Simulation summary

We ran PBEsol on ZrO2:Ti (Pca2₁, Ti on 6.25% of cation sites) ((001) layer under equibiaxial strain of +3%, one Zr30Ti2O64 special quasi-random cell, domain-wall-free polarization reversal through the tetragonal phase) (remark: not checked against measurements; the tetragonal structure is no minimum here, so the path may pass by others) and found that its relative energy of the reversed state (initial state = 0, dopants not redistributed) is 3.6 meV per formula unit and its P_s along c (ΔP/2) is 37.1 μC cm⁻². We ran r2SCAN+rVV10 on orthorhombic (oIII, Pca2_1) HfO2 with 1.56% of its oxygen sites left vacant without charge compensation ((111) film at 0% biaxial strain, Hf32O63 cell, uniform polarization reversal with the polar and spacer layers swapping roles) (remark: not checked against measurements) and found that its relative energy of the reversed state (initial state = 0, dopants not redistributed) is 8.3 meV per formula unit, its P_s along c (ΔP/2) is 54.6 μC cm⁻² and its out-of-plane spontaneous polarization is 31.8 μC cm⁻². When yttrium-doped ZrO2 in the polar Pca2_1 phase, Y on 6.25% of cation sites with compensating V_O on 1.56% of O sites ((111) layer under equibiaxial strain of -3%, one Zr30Y2O63 special quasi-random cell, domain-wall-free polarization reversal through the tetragonal phase) is calculated with r2SCAN+rVV10 (remark: not checked against measurements), the relative energy of the reversed state (initial state = 0, dopants not redistributed) is 14.8 meV per formula unit, the P_s along c (ΔP/2) is 49.7 μC cm⁻² and the out-of-plane spontaneous polarization is 30.0 μC cm⁻². We ran r2SCAN+rVV10 on ZrO2 (polar orthorhombic, No. 29) doped with Ga and Nb on 6.25% and 6.25% of the cation sites respectively (zero stress, single Zr28Ga2Nb2O64 SQS cell, homogeneous polarization switching with polar and spacer layers interchanged) (remark: not checked against measurements) and found that its relative energy of the reversed state (initial state = 0, dopants not redistributed) is 8.7 meV per formula unit and its P_s along c (ΔP/2) is 48.3 μC cm⁻². We ran r2SCAN on polar orthorhombic (Pca21) ZrO2 with La on 3.12% of the cation sites and Ta on 3.12% of the cation sites (stress-free, one quasi-random Zr30LaTaO64 cell, uniform polarization reversal with the polar and spacer layers swapping roles) (remark: not checked against measurements) and found that its relative energy of the reversed state (initial state = 0, dopants not redistributed) is 0.3 meV per formula unit and its P_s along c (ΔP/2) is 50.4 μC cm⁻². We ran PBEsol on scandium-doped Hf0.5Zr0.5O2 in the polar Pca2_1 phase, Sc on 6.25% of cation sites with compensating V_O on 1.56% of O sites (zero stress, single Hf15Zr15Sc2O63 SQS cell, homogeneous polarization switching with polar and spacer layers interchanged) (remark: not checked against measurements) and found that its relative energy of the reversed state (initial state = 0, dopants not redistributed) is 13.8 meV per formula unit and its P_s along c (ΔP/2) is 50.4 μC cm⁻². When Hf0.5Zr0.5O2 (polar orthorhombic, No. 29) doped with Gd and Ta on 12.5% and 12.5% of the cation sites respectively (zero stress, single Hf12Zr12Gd4Ta4O64 SQS cell, homogeneous polarization switching with polar and spacer layers interchanged) is calculated with r2SCAN (remark: not checked against measurements), the relative energy of the reversed state (initial state = 0, dopants not redistributed) is -11.1 meV per formula unit and the P_s along c (ΔP/2) is 49.6 μC cm⁻². When polar orthorhombic (Pca21) HfO2 with Y on 6.25% of the cation sites and Ta on 6.25% of the cation sites (stress-free, one quasi-random Hf28Y2Ta2O64 cell, uniform polarization reversal with the polar and spacer layers swapping roles) is calculated with PBEsol (remark: not checked against measurements), the relative energy of the reversed state (initial state = 0, dopants not redistributed) is -1.6 meV per formula unit and the P_s along c (ΔP/2) is 53.9 μC cm⁻². We ran r2SCAN on Hf0.5Zr0.5O2:Ge (Pca2₁, Ge on 6.25% of cation sites) (film orientation (111), biaxial strain +2%, one Hf15Zr15Ge2O64 SQS, switching path: uniform, polar ↔ spacer layer swap) (remark: not checked against measurements) and found that its relative energy of the reversed state (initial state = 0, dopants not redistributed) is 0.6 meV per formula unit and its P_s along c (ΔP/2) is 32.6 μC cm⁻². We ran r2SCAN+rVV10 on Hf0.5Zr0.5O2 (polar orthorhombic, No. 29) doped with Y and Nb on 12.5% and 12.5% of the cation sites respectively (zero stress, single Hf12Zr12Y4Nb4O64 SQS cell, homogeneous polarization switching with polar and spacer layers interchanged) (remark: not checked against measurements) and found that its relative energy of the reversed state (initial state = 0, dopants not redistributed) is -7.1 meV per formula unit and its P_s along c (ΔP/2) is 52.5 μC cm⁻². We ran PBEsol on Hf0.5Zr0.5O2 (polar orthorhombic, No. 29) doped with Y and Ta on 6.25% and 6.25% of the cation sites respectively (zero stress, single Hf14Zr14Y2Ta2O64 SQS cell, homogeneous polarization switching with polar and spacer layers interchanged) (remark: not checked against measurements) and found that its relative energy of the reversed state (initial state = 0, dopants not redistributed) is -2.3 meV per formula unit and its P_s along c (ΔP/2) is 53.9 μC cm⁻². When barium-doped HfO2 in the polar Pca2_1 phase, Ba on 3.12% of cation sites with compensating V_O on 1.56% of O sites (film orientation (111), biaxial strain -1%, one Hf31BaO63 SQS, switching path: uniform, polar ↔ spacer layer swap) is calculated with LDA (remark: not checked against measurements), the relative energy of the reversed state (initial state = 0, dopants not redistributed) is 39.7 meV per formula unit and the P_s along c (ΔP/2) is 53.8 μC cm⁻².